Simulation summary

| Formula | Space group | Method | V/N [Å3/atom] |
|---|---|---|---|
| NdPtGa | Pnma | DFT (r2SCAN) | 20.7 |
| MnCoBr4 | C2/m | r2SCAN+U+rVV10 | 25.8 |